First-principles data

crystal	symmetry	method	real permittivity ε′ at 633 nm	optical dielectric constant (imaginary part, 633 nm)
Zr2Rh3In	P-3m1, trigonal	r2SCAN	7.7	12